First-principles data

Task: estimate the r2SCAN-D4//ωB97X-D3(BJ) result for the gas-phase dissociative ionization e⁻ + RhCp(chd) → RhCp + chd⁺ + 2 e⁻ (chd: 1,3-cyclohexadiene) (remark: not checked against measurements).
Answer: Eth (thermochemical, 0 K) 11.31 eV

Q: What does B2GP-PLYP-D3(BJ)//ωB97X-D3(BJ) give for the O-loss channel forming WCl₂⁻ in DEA to gaseous WOCl₂ (remark: not checked against measurements; a ground state's spin is unsure)?
A: The Eth (thermochemical, 0 K) is 5.87 eV.

Task: estimate the PBE0-D3(BJ)//ωB97X-D3(BJ) result for the gas-phase electron-impact dissociative ionization SiH₂(NH₂)₂ + e⁻ → H⁺ + SiH(NH₂)₂ + 2e⁻ (remark: not checked against measurements).
Answer: Eth (thermochemical, 0 K) 17.38 eV

Task: estimate the r2SCAN-D4//ωB97X-D3(BJ) result for gas-phase negative ion formation via e⁻ + CHFCl → CHF + Cl⁻ (remark: not checked against measurements).
Answer: Eth (thermochemical, 0 K) 0.20 eV

Task: estimate the CCSD(T)//ωB97X-D3(BJ) result for the gas-phase dissociative electron attachment e⁻ + BH2I → BH2⁻ + I (remark: not checked against measurements; a ground state's spin is unsure).
Answer: Eth (thermochemical, 0 K) 3.39 eV

Task: estimate the PBE0-D3(BJ)//ωB97X-D3(BJ) result for the gas-phase ion-pair formation e⁻ + SiBr3I → SiBr2I⁺ + Br⁻ + e⁻ (remark: not checked against measurements).
Answer: Eth (thermochemical, 0 K) 7.89 eV

Task: estimate the ωB97M-V//ωB97X-D3(BJ) result for the gas-phase ion-pair formation e⁻ + RhCp(NMe3) → RhCp⁻ + NMe3⁺ + e⁻ (remark: not checked against measurements).
Answer: Eth (thermochemical, 0 K) 8.32 eV

Task: estimate the r2SCAN-D4//ωB97X-D3(BJ) result for the gas-phase dissociative ionization e⁻ + MoCp(allyl)(CO) → MoCp(allyl)⁺ + CO + 2 e⁻ (remark: not checked against measurements; a ground state's spin is unsure).
Answer: Eth (thermochemical, 0 K) 8.11 eV